First-principles data

Task: estimate the transition-state theory on r2SCAN+rVV10 result for the reaction [C2H5O]* + Mo(PhEt)2 → [C2H5O]Mo(PhEt)* + PhEt (Mo(PhEt)2 = bis(ethylbenzene)molybdenum) at a full inhibitor layer of ethanol (bound by EtOH → C2H5O* + ½ H2; 6.7 per nm²), less one molecule per cell, on clean W(110) surface (1.48 nm² periodic slab, gas held at 10 Pa) (remark: not checked against measurements; from a constrained structure, not a true saddle; the reference layer relaxed to a lower form; with estimated vibrations).
Answer: base-10 logarithm of the Arrhenius A factor for reaction from the adsorbed precursor state in s⁻¹ at 250 °C 11.6 and log10 of the rate constant from the adsorbed state in s⁻¹ at 250 °C -14.1

Q: What does transition-state theory on r2SCAN+rVV10 give for the reaction O-H* + Ru(EtCp)2 → O-Ru(EtCp)* + EtCpH (Ru(EtCp)2 = bis(ethylcyclopentadienyl)ruthenium) at a full inhibitor layer of butyltrihydroxysilane (bound by Si(nBu)(OH)3 → SiC4H11O3* + H*; 2.8 per nm²), less one molecule per cell, on methylated a-SiO2 (SiOCH model) with 2.8 Si-CH3 and 1.4 OH per nm² (1.45 nm² periodic slab, gas held at 10 Pa) (remark: not checked against measurements; one patch of a glass that a learned potential made; the slab may have a lower form; with estimated vibrations)?
A: The base-10 logarithm of the Arrhenius A factor for reaction from the adsorbed precursor state in s⁻¹ at 250 °C is 13.2 and the log10 of the rate constant from the adsorbed state in s⁻¹ at 250 °C is -12.0.

Task: estimate the transition-state theory on r2SCAN+rVV10 result for the reaction MoO2Cl2 → MoO2Cl* + Cl* at a full inhibitor layer of acetic acid (bound by AcOH → C2H3O2* + ½ H2; 7.6 per nm²), less one molecule per cell, on bare Ru(0001) (1.57 nm² cell, gas at 10 Pa) (remark: not checked against measurements; from a constrained structure, not a true saddle; the adsorbed precursor is ionized, so this holds only at about one per cell; the top may be a constrained point on the way into the layer; with estimated vibrations).
Answer: base-10 logarithm of the Arrhenius A factor for reaction from the adsorbed precursor state in s⁻¹ at 400 °C 12.2 and log10 of the rate constant from the adsorbed state in s⁻¹ at 400 °C 10.7

Task: estimate the transition-state theory on r2SCAN+rVV10 result for the reaction Ru(tmm)(CO)3 → Ru(tmm)(CO)2* + CO* (Ru(tmm)(CO)3 = tricarbonyl(trimethylenemethane)ruthenium) at a full inhibitor layer of hexanethiol (bound by HexSH → C6H13S* + ½ H2; 6.1 per nm²) on clean Cu(111) surface (1.48 nm² periodic slab, gas held at 10 Pa) (remark: not checked against measurements; a surface atom is drawn up, over an unknown barrier; from a constrained structure, not a true saddle; with estimated vibrations).
Answer: base-10 logarithm of the Arrhenius A factor for reaction from the adsorbed precursor state in s⁻¹ at 250 °C 13.0 and log10 of the rate constant from the adsorbed state in s⁻¹ at 250 °C -69.2

Task: estimate the transition-state theory on r2SCAN+rVV10 result for the reaction O-H* + HfCp(NMe2)3 → O-Hf(C5H5)(NMe2)2* + HNMe2 (HfCp(NMe2)3 = (cyclopentadienyl)tris(dimethylamido)hafnium) at a full inhibitor layer of isopropanol (bound by iPrOH + OH* → C3H7O* + H2O; 5.0 per nm²) on amorphous HfO2 with 6.7 OH/nm² (1.19 nm² periodic slab, gas held at 10 Pa) (remark: not checked against measurements; a surface atom is drawn up, over an unknown barrier; from a constrained structure, not a true saddle; one patch of a glass that a learned potential made; with estimated vibrations).
Answer: base-10 logarithm of the Arrhenius A factor for reaction from the adsorbed precursor state in s⁻¹ at 250 °C 8.1 and log10 of the rate constant from the adsorbed state in s⁻¹ at 250 °C -53.7

Q: What does transition-state theory on r2SCAN+rVV10 give for the reaction [C2H6N]* + Ru(PhEt)(Et-chd) → [C2H6N]Ru(PhEt)* + Et-chd (Ru(PhEt)(Et-chd) = (1-ethyl-1,4-cyclohexadiene)(ethylbenzene)ruthenium) at a full inhibitor layer of bis(dimethylamino)dimethylsilane (bound by SiMe2(NMe2)2 → SiC4H12N* + C2H6N*; 1.1 per nm²), less one molecule per cell, on clean TiN(100) surface (1.78 nm² periodic slab, gas held at 10 Pa) (remark: not checked against measurements; from a constrained structure, not a true saddle; its electronic state is in doubt; with estimated vibrations)?
A: The base-10 logarithm of the Arrhenius A factor for reaction from the adsorbed precursor state in s⁻¹ at 250 °C is 13.1 and the log10 of the rate constant from the adsorbed state in s⁻¹ at 250 °C is -23.4.

Q: What does transition-state theory on r2SCAN+rVV10 give for the reaction Hf(NMe2)4 → Hf(NMe2)3* + NMe2* (Hf(NMe2)4 = tetrakis(dimethylamido)hafnium) at a full inhibitor layer of butanethiol (bound by BuSH → C4H9S* + ½ H2; 5.9 per nm²) on clean Mo(110) surface (1.54 nm² periodic slab, gas held at 10 Pa) (remark: not checked against measurements; a surface atom is drawn up, over an unknown barrier; from a constrained structure, not a true saddle; with estimated vibrations)?
A: The base-10 logarithm of the Arrhenius A factor for reaction from the adsorbed precursor state in s⁻¹ at 250 °C is 9.0 and the log10 of the rate constant from the adsorbed state in s⁻¹ at 250 °C is -62.1.

Q: What does transition-state theory on r2SCAN+rVV10 give for the reaction N-H* + MoO2Cl2 → N-MoO2Cl* + HCl at a full inhibitor layer of acetylacetone (enol) (bound by Hacac + NH2* → C5H7O2* + NH3; 3.4 per nm²) on a-Si3N4 slab terminated by NH2 (4.3 nm⁻²) and NH (4.3 nm⁻²) (1.16 nm² periodic slab, gas held at 10 Pa) (remark: not checked against measurements; from a constrained structure, not a true saddle; its edge-sharing tetrahedra may be unusually reactive; one patch of a glass that a learned potential made; the slab has a lower form; with estimated vibrations)?
A: The base-10 logarithm of the Arrhenius A factor for reaction from the adsorbed precursor state in s⁻¹ at 400 °C is 13.2 and the log10 of the rate constant from the adsorbed state in s⁻¹ at 400 °C is -15.6.